DFT results

## zinc at the Σ17 (530)[001] symmetric tilt boundary of bcc Mo, substituting on the most open Mo site, one solute atom per 0.87 nm²
r2SCAN meta-GGA results
remark: this method missed its lab check
dopant or impurity segregation energy, bulk Mo substitutional site as zero (negative if trapped): -0.17 eV